Calculated properties

CoGa₂ (P4/mmm) was studied in rev-vdW-DF2, where its bulk modulus equals 125 GPa.
TiMnRhSn (F-43m) was studied in DFT (LDA), where its bulk modulus equals 219 GPa.
Ga₂Al₃As₄Sb (R3m) was studied in PET-OMat-S (machine-learned potential), where its bulk modulus equals 59 GPa.
MgHgTe2 (P-4m2) was studied in DFT (r2SCAN), where its bulk modulus equals 39 GPa.
InAg6Al (P-6m2) was studied in DFT-PBEsol, where its bulk modulus equals 112 GPa.
Within PET-OMAD-S (machine-learned potential), CaPdAgGa (R3m) is found to have a bulk modulus of 53 GPa.
MgCdZn₂O₄ (R3m) was studied in PET-MAD-S 1.6 (machine-learned potential), where its bulk modulus equals 127 GPa.
Within DFT (LDA), Ca₂AuP (Fm-3m) is found to have a bulk modulus of 68 GPa.
ordered MoAs₀.₅P₀.₅ (Pmc2₁) was studied in DFT-PBEsol, where its bulk modulus equals 203 GPa.
Within DFT-PBEsol, LaPdCuGa (R3m) is found to have a bulk modulus of 83 GPa.
SrCa₂LiN (P4/mmm) was studied in DFT-PBEsol, where its bulk modulus equals 37 GPa.
SnPb3Ge4Si4 (P1) was studied in DFT-PBEsol, where its bulk modulus equals 56 GPa.